DFT-r2SCAN gives Sb-site O in the core of the 30° Sb-core Shockley partial in gallium(III) antimonide [F$\bar{4}$3m, #216] (Burgers vector 1/6⟨112⟩, line along ⟨110⟩, glide plane (111), core structure: glide set, with its core atoms paired along the line, one defect per 17.3 Å of line) (remark: this method missed its lab check in Si; includes the potential of a charged line, which depends on the cell) a dislocation binding energy for a Fermi level 0.09 eV above the valence band maximum, positive if attractive of 1.29 eV and a dislocation binding energy for a Fermi level 0.36 eV above the valence band maximum, positive if attractive of 1.44 eV.
DFT-r2SCAN predicts that substitutional W on the Si site at the Si core of a Lomer dislocation in carborundum [F$\bar{4}$3m, #216] (Burgers vector 1/2⟨110⟩, line along ⟨110⟩, glide plane (001), core structure: 5/7 ring, one defect per 12.3 Å of line) (remark: this method missed its lab check in Si; the crystal between the cell's cores is strongly sheared) has a dislocation binding energy for a Fermi level 0.34 eV above the valence band maximum, positive if attractive of 1.40 eV and a dislocation binding energy for a Fermi level 1.66 eV above the valence band maximum, positive if attractive of 1.50 eV.
DFT-r2SCAN gives Sn on Ga's site at the Ga core of the perfect 60° dislocation in GaAs [F-43m] (Burgers vector 1/2⟨110⟩, line along ⟨110⟩, glide plane (111), core structure: glide set, with a 5/7 ring and a single period, one defect per 16.0 Å of line) (remark: this method missed its lab check in Si; includes the potential of a charged line, which depends on the cell) a dislocation binding energy for a Fermi level 0.16 eV above the valence band maximum, positive if attractive of 0.11 eV and a dislocation binding energy for a Fermi level 0.72 eV above the valence band maximum, positive if attractive of 0.88 eV.
DFT-r2SCAN gives Mo_i at the Frank partial (vacancy type) in elemental silicon [Fd$\bar{3}$m, #227] (Burgers vector 1/3⟨111⟩, line along ⟨110⟩, fault plane (111), core structure: 5/7 ring, with every atom fourfold, one defect per 15.4 Å of line) (remark: this method missed its lab check) a binding energy to the dislocation in charge state 0 (positive = attractive) of 1.13 eV and a binding energy to the dislocation in charge state +1 (positive = attractive) of 1.22 eV.
DFT-r2SCAN gives Mn on In's site at the P core of the 30° Shockley partial in InP [F-43m] (Burgers vector 1/6⟨112⟩, line along ⟨110⟩, glide plane (111), core structure: glide set, with its core atoms paired along the line, one defect per 16.7 Å of line) (remark: this method missed its lab check in Si; includes the potential of a charged line, which depends on the cell) a binding energy to the dislocation in charge state -1 (positive = attractive) of 0.31 eV.
dielectric-dependent r²SCAN hybrid on r²SCAN geometries gives Li in an interstitial site at the Ga core of the perfect 60° dislocation in gallium monophosphide [F$\bar{4}$3m, #216] (Burgers vector 1/2⟨110⟩, line along ⟨110⟩, glide plane (111), core structure: glide set, with a 5/7 ring and a single period, one defect per 15.4 Å of line) (remark: the same calculation in r2SCAN missed its lab check in Si; the core shifts or is rebuilt, so it depends on the defects' spacing; includes the potential of a charged line, which depends on the cell) an E$_{b}$ to the dislocation (E$_{b}$ > 0 attractive), E$_{F}$ at midgap, q$_{core}$ = -1, q$_{bulk}$ = +1 of 0.23 eV.
DFT-r2SCAN predicts that Na interstitial at the 90° Shockley partial dislocation in carbon [Fd$\bar{3}$m, #227] (Burgers vector 1/6⟨112⟩, line along ⟨110⟩, glide plane (111), core structure: glide set, with the double-period reconstruction, one defect per 10.1 Å of line) (remark: this method missed its lab check in Si) has an E$_{b}$ to the dislocation (E$_{b}$ > 0 attractive), E$_{F}$ at midgap, q$_{core}$ = 0, q$_{bulk}$ = +1 of 7.47 eV, a binding energy to the dislocation in charge state +1 (positive = attractive) of 7.17 eV, a binding energy to the dislocation in charge state 0 (positive = attractive) of 8.48 eV and a binding energy to the dislocation in charge state -1 (positive = attractive) of 9.34 eV.
HSE06 on r²SCAN geometries predicts that Al-site In in the core of the 30° Al-core Shockley partial in aluminium arsenide [F$\bar{4}$3m, #216] (Burgers vector 1/6⟨112⟩, line along ⟨110⟩, glide plane (111), core structure: glide set, with its core atoms paired along the line, one defect per 16.1 Å of line) (remark: the same calculation in r2SCAN missed its lab check in Si) has a binding energy to the dislocation in charge state 0 (positive = attractive) of 0.18 eV.
DFT-r2SCAN gives C on Ge's site at the perfect screw dislocation in Ge [Fd-3m] (Burgers vector 1/2⟨110⟩, line along ⟨110⟩, core structure: glide set, reconstructed with a double period, one defect per 16.1 Å of line) (remark: this method missed its lab check in Si; the clean dislocation would itself be charged) a binding energy to the dislocation in charge state 0 (positive = attractive) of 0.28 eV.
HSE06 on r²SCAN geometries gives Ni substituting for Al at a c-type threading screw dislocation (TSD) in aluminium nitride [P6$_{3}$mc, #186] (Burgers vector [0001], line along [0001], lowest core structure found, one defect per 10.0 Å of line) (remark: the same calculation in r2SCAN missed its lab check in Si) a dislocation binding energy for a Fermi level 1.8 eV above the valence band maximum, positive if attractive of 2.86 eV and a dislocation binding energy for a Fermi level 3.94 eV above the valence band maximum, positive if attractive of 2.21 eV.
HSE06 on r²SCAN geometries predicts that Cd substituting for Ga at an a-type threading edge dislocation (TED) in gallium mononitride [P6$_{3}$mc, #186] (Burgers vector 1/3⟨11-20⟩, line along [0001], glide plane (1-100), core structure: 8 ring, one defect per 10.4 Å of line) (remark: the same calculation in r2SCAN missed its lab check in Si; the clean core has a lower form, which was corrected for) has a dislocation binding energy for a Fermi level 0.65 eV above the valence band maximum, positive if attractive of 2.50 eV and a dislocation binding energy for a Fermi level 2.84 eV above the valence band maximum, positive if attractive of 1.99 eV.
dielectric-dependent r²SCAN hybrid on r²SCAN geometries gives Fe_Al at the Sb core of the 30° Shockley partial dislocation in aluminium antimonide [F$\bar{4}$3m, #216] (Burgers vector 1/6⟨112⟩, line along ⟨110⟩, glide plane (111), core structure: glide set, with its core atoms paired along the line, one defect per 17.5 Å of line) (remark: the same calculation in r2SCAN missed its lab check in Si; includes the potential of a charged line, which depends on the cell) a binding energy to the dislocation in charge state -1 (positive = attractive) of 0.50 eV.
DFT-PBEsol gives Re_Ir at the 1/2⟨110⟩ edge dislocation in iridium [Fm$\bar{3}$m, #225] (Burgers vector 1/2⟨110⟩, line along ⟨112⟩, glide plane (111), one defect per 9.4 Å of line) (remark: the same calculation in r2SCAN missed its lab check in other metals) a binding energy to the dislocation (positive = attractive) of 0.21 eV.
RPBE on PBEsol geometries gives Ta-site Cr impurity at the mixed dislocation (b = 1/2⟨111⟩, character angle 71°) in elemental tantalum [Im$\bar{3}$m, #229] (Burgers vector 1/2⟨111⟩, line along ⟨111⟩, glide plane (110), one defect per 8.5 Å of line) (remark: the same calculation in r2SCAN missed its lab check) a binding energy to the dislocation (positive = attractive) of 0.64 eV.